Simulation summary

DFT (r2SCAN) run on diamond (carbon), defect pair of a substitutional As atom and a C self-interstitial, charge -1, Cs symmetry (remark: the defect has a further local mode, which wasn't calculated) finished: interatomic distance d_C–C from the defect C, averaged over 3 adjacent C atoms = 1.359 Å, net integrated spin magnetization = 0 Bohr magnetons